DFT results

## 4H-carborundum (#186), interstitial N
the study of a defect in DD-RSH-CAM (with r2SCAN's lattice and size correction) results
defect's donor level by DD-RSH-CAM, below the conduction-band bottom: 2.28 eV
defect's acceptor level by DD-RSH-CAM, above the valence-band top: 2.31 eV
defect's deepest level by DD-RSH-CAM, from the nearer band edge: 1.08 eV

## AgZnGaTe3 (Cm), interstitial Ga
a hydrogen-like model (on r2SCAN+rVV10's band mass) results
remark: a hydrogen-like estimate
defect's donor level by DD-RSH-CAM, below the conduction-band bottom: 0.01 eV
defect's deepest level by DD-RSH-CAM, from the nearer band edge: 0.01 eV

## C4O2S4 (#14), interstitial Li
the study of a defect in DD-RSH-CAM (with r2SCAN+rVV10's lattice and size correction) results
defect's donor level by DD-RSH-CAM, below the conduction-band bottom: 1.56 eV
defect's acceptor level by DD-RSH-CAM, above the valence-band top: 3.29 eV
defect's deepest level by DD-RSH-CAM, from the nearer band edge: 1.56 eV

## Sr5Bi3N (#140), Kr substitutional on Bi
the study of a defect in DD-RSH-CAM (with r2SCAN+rVV10's lattice and size correction) results
defect's donor level by DD-RSH-CAM, below the conduction-band bottom: 0.16 eV
defect's deepest level by DD-RSH-CAM, from the nearer band edge: 0.16 eV

## SrSI (#12), S-on-I antisite defect
the study of a defect in DD-RSH-CAM (with r2SCAN+rVV10's lattice and size correction) results
defect's donor level by DD-RSH-CAM, below the conduction-band bottom: 3.24 eV
defect's acceptor level by DD-RSH-CAM, above the valence-band top: 1.75 eV
defect's deepest level by DD-RSH-CAM, from the nearer band edge: 1.75 eV

## Sr3Al2As4 (#15), interstitial H
the study of a defect in DD-RSH-CAM (with r2SCAN+rVV10's lattice and size correction) results
defect's donor level by DD-RSH-CAM, below the conduction-band bottom: 1.28 eV
defect's acceptor level by DD-RSH-CAM, above the valence-band top: 0.64 eV
defect's deepest level by DD-RSH-CAM, from the nearer band edge: 0.64 eV
formation energy of interstitial H⁺ at the valence-band top, from H2 gas, by DD-RSH-CAM: 0.72 eV

## Y3InO6 (#148), O-on-In antisite defect
the study of a defect in DD-RSH-CAM (with r2SCAN's lattice and size correction) results
defect's donor level by DD-RSH-CAM, below the conduction-band bottom: 4.58 eV
defect's acceptor level by DD-RSH-CAM, above the valence-band top: 2.48 eV
defect's deepest level by DD-RSH-CAM, from the nearer band edge: 3.15 eV

## pyrochlore scandium pyrosilicate (#227), interstitial Mg
the study of a defect in DD-RSH-CAM (with r2SCAN's lattice and size correction) results
defect's donor level by DD-RSH-CAM, below the conduction-band bottom: 1.19 eV
defect's deepest level by DD-RSH-CAM, from the nearer band edge: 1.47 eV

## ScGa7N8 (#8), interstitial H
the study of a defect in DD-RSH-CAM (with r2SCAN's lattice and size correction) results
defect's donor level by DD-RSH-CAM, below the conduction-band bottom: 0.33 eV
defect's acceptor level by DD-RSH-CAM, above the valence-band top: 3.43 eV
defect's deepest level by DD-RSH-CAM, from the nearer band edge: 0.33 eV
formation energy of interstitial H⁺ at the valence-band top, from H2 gas, by DD-RSH-CAM: -1.24 eV

## BaIn2O4 (#14), interstitial P
the study of a defect in DD-RSH-CAM (with r2SCAN's lattice and size correction) results
defect's donor level by DD-RSH-CAM, below the conduction-band bottom: 0.16 eV
defect's acceptor level by DD-RSH-CAM, above the valence-band top: 3.75 eV
defect's deepest level by DD-RSH-CAM, from the nearer band edge: 1.00 eV

## HgCd4S5 (#160), interstitial Be
the study of a defect in DD-RSH-CAM (with r2SCAN+rVV10's lattice and size correction) results
defect's donor level by DD-RSH-CAM, below the conduction-band bottom: 0.15 eV
defect's deepest level by DD-RSH-CAM, from the nearer band edge: 0.15 eV

## Ge8Se7S (#2), interstitial Ag
the study of a defect in DD-RSH-CAM (with r2SCAN+rVV10's lattice and size correction) results
defect's donor level by DD-RSH-CAM, below the conduction-band bottom: 0.07 eV
defect's deepest level by DD-RSH-CAM, from the nearer band edge: 0.07 eV

## In7AlAs8 (#216), In monovacancy
a hydrogen-like model (on r2SCAN+rVV10's band mass) results
remark: a hydrogen-like estimate
defect's donor level by DD-RSH-CAM, below the conduction-band bottom: 0.00 eV
defect's deepest level by DD-RSH-CAM, from the nearer band edge: 0.00 eV

## Cu3PSe4 (Pmn21), interstitial P
the study of a defect in DD-RSH-CAM (with r2SCAN's lattice and size correction) results
defect's donor level by DD-RSH-CAM, below the conduction-band bottom: 1.74 eV
defect's acceptor level by DD-RSH-CAM, above the valence-band top: 1.14 eV
defect's deepest level by DD-RSH-CAM, from the nearer band edge: 0.65 eV

## Hg2ZnS3 (#36), S-on-Hg antisite defect
the study of a defect in DD-RSH-CAM (with r2SCAN's lattice and size correction) results
defect's donor level by DD-RSH-CAM, below the conduction-band bottom: 0.94 eV
defect's deepest level by DD-RSH-CAM, from the nearer band edge: 0.67 eV

## MgAl2Se2S2 (#166), Ca substitutional on Al
the study of a defect in DD-RSH-CAM (with r2SCAN+rVV10's lattice and size correction) results
defect's donor level by DD-RSH-CAM, below the conduction-band bottom: 2.77 eV
defect's acceptor level by DD-RSH-CAM, above the valence-band top: 1.22 eV
defect's deepest level by DD-RSH-CAM, from the nearer band edge: 1.22 eV

## MgAl2Se4 (R-3m), Al vacancy
the study of a defect in DD-RSH-CAM (with r2SCAN+rVV10's lattice and size correction) results
defect's donor level by DD-RSH-CAM, below the conduction-band bottom: 1.84 eV
defect's acceptor level by DD-RSH-CAM, above the valence-band top: 1.13 eV
defect's deepest level by DD-RSH-CAM, from the nearer band edge: 1.13 eV

## tetragonal cadmium diphosphide, interstitial Ca
the study of a defect in DD-RSH-CAM (with r2SCAN's lattice and size correction) results
defect's donor level by DD-RSH-CAM, below the conduction-band bottom: 0.44 eV
defect's deepest level by DD-RSH-CAM, from the nearer band edge: 0.44 eV

## m-hafnium(IV) oxide, vanadium substitutional on Hf
the study of a defect in DD-RSH-CAM (with r2SCAN's lattice and size correction) results
defect's donor level by DD-RSH-CAM, below the conduction-band bottom: 5.42 eV
defect's acceptor level by DD-RSH-CAM, above the valence-band top: 2.59 eV
defect's deepest level by DD-RSH-CAM, from the nearer band edge: 2.59 eV

## ZnInAsSe (#160), interstitial Cl
the study of a defect in DD-RSH-CAM (with r2SCAN+rVV10's lattice and size correction) results
defect's donor level by DD-RSH-CAM, below the conduction-band bottom: 0.75 eV
defect's acceptor level by DD-RSH-CAM, above the valence-band top: 0.54 eV
defect's deepest level by DD-RSH-CAM, from the nearer band edge: 0.54 eV

## C6H4B2N2SeCl6 (#15), S substitutional on Cl
the study of a defect in DD-RSH-CAM (with r2SCAN+rVV10's lattice and size correction) results
defect's donor level by DD-RSH-CAM, below the conduction-band bottom: 2.29 eV
defect's acceptor level by DD-RSH-CAM, above the valence-band top: 2.97 eV
defect's deepest level by DD-RSH-CAM, from the nearer band edge: 1.80 eV

## In4As3P (#25), As monovacancy
the study of a defect in DD-RSH-CAM (in r2SCAN+rVV10's lattice) results
defect's donor level by DD-RSH-CAM, below the conduction-band bottom: 0.01 eV

## alpha-quartz silicon(IV) oxide (#154), P substitutional on Si
the study of a defect in DD-RSH-CAM (with r2SCAN's lattice and size correction) results
defect's donor level by DD-RSH-CAM, below the conduction-band bottom: 2.39 eV
defect's acceptor level by DD-RSH-CAM, above the valence-band top: 8.56 eV
defect's deepest level by DD-RSH-CAM, from the nearer band edge: 2.39 eV

## Ag2AlBS4 (#82), interstitial Cl
the study of a defect in DD-RSH-CAM (with r2SCAN's lattice and size correction) results
defect's donor level by DD-RSH-CAM, below the conduction-band bottom: 2.16 eV
defect's acceptor level by DD-RSH-CAM, above the valence-band top: 1.59 eV
defect's deepest level by DD-RSH-CAM, from the nearer band edge: 1.59 eV